Calculated properties

InGa4AlN6 (P3m1) | B3LYP | calculated electronic band gap: 2.67 eV
HfSi2C3 (P3m1) | PBEsol (remark: doubtful) | one-third of the trace of the high-frequency dielectric tensor: 11.57 | direction-averaged n(0): 3.401